Q: What does GGA-PBEsol give for rhombohedral ordered In0.75Al0.25As (#160)?
A: The average volume per atom is 26.8 Å^3/atom.

Task: estimate the PET-OMAD-S+D3(BJ) (machine-learned potential) result for monoclinic Pt3HfS3Se5 (#6) (remark: doubtful: it relaxed to a cell whose proportions differ from the given one's by over 8%).
Answer: compression modulus 61 GPa

Task: estimate the HSE06+D3(BJ) result for tetragonal Ta4Zr4Se3S (#107).
Answer: ΔE_f -1.06 eV atom⁻¹

Task: estimate the PBEsol+D3(BJ) result for orthorhombic BiLi4K2As (#25).
Answer: average volume per atom 23.6 Å^3/atom